Simulation summary

crystal & symmetry & system & functional & remark & result & lab value \\
\hline
lanthanum monogermanide (LaGe) & #62 & - & DFT (PBEsol) & without LO-TO splitting & ω$_{max}$(Γ) 176 cm^-1 & - \\
LaRu & #194 & - & r2SCAN meta-GGA & - & bulk resistivity × MFP, c direction 7.824 10⁻¹⁶ Ω m² & - \\
LaPdZnGe$_2$ & #119 & -1% (110) biaxial strain & r2SCAN meta-GGA & - & density of electronic states g(E) within roughly 0.2 eV on either side of the Fermi level 0.243 states/eV per atom; ΔE vs. the undeformed cell 2.042 meV/atom; direction-averaged in-plane stress σ$_{ip}$ (positive for tension) -1.716 GPa & - \\
ordered Ga$_{0.5}$Al$_{0.5}$N & #123 & +1% (100) biaxial strain & HSE06+BSE & - & 589 nm refractive index with excitonic contributions included 2.556 & - \\
Ir$_2$CuAl$_4$ & #166 & - & PET-OMAD-S (machine-learned potential) & - & elastic modulus C$_{44}$ 34.39 GPa; Voigt-Reuss-Hill Poisson ratio ν$_{VRH}$ 0.351; polycrystalline longitudinal elastic wave velocity v$_l$ 4.999 km s⁻¹; speed of sound (shear waves, polycrystal) 2.394 km s⁻¹; Debye temperature from elastic wave velocities 328.3 K & - \\
MgHgZnSe$_3$ & #156 & -1% (11$\bar{2}$0) biaxial strain & r2SCAN meta-GGA & - & ΔE vs. the undeformed cell 1.390 meV/atom; direction-averaged in-plane stress σ$_{ip}$ (positive for tension) -0.854 GPa & - \\
MgScTi$_2$N & #123 & - & DFT-LDA & - & ΔH$_f$ -0.9 eV per atom & - \\
TaAu$_2$Cu & #123 & - & r²SCAN+SOC & - & density of electronic states g(E) within roughly 0.2 eV on either side of the Fermi level 0.479 states/eV per atom & - \\
CuAgIn$_2$S$_4$ & #82 & - & revPBE0 & - & volume 23 Å³/atom & - \\
SrCo$_2$Al$_3$ & #191 & - & DFT (PBEsol) & doubtful & density of electronic states g(E) within roughly 0.2 eV on either side of the Fermi level 0.693 states/eV per atom & - \\
TaNbPt2Pd8 & C2/m & +3% uniaxial strain along [100] & r2SCAN meta-GGA & - & density of electronic states g(E) within roughly 0.4 eV on either side of the Fermi level 0.587 states/eV per atom; ΔE vs. the undeformed cell 6.905 meV/atom; σ (uniaxial, tension positive) 4.842 GPa & - \\
1T-hafnium disulphide & #164 & uniaxially strained by +0.75% along [11$\bar{2}$0] & r²SCANh & - & calculated bandgap energy 1.9 eV & unstrained HfS2 (P-3m1): band gap = 1.9 eV \\